Simulation summary

Formula	Symmetry	Case	Functional	E_surf [J/m²]
CsBiMn4Te3	Amm2	(110) surface	r²SCAN+rVV10	0.55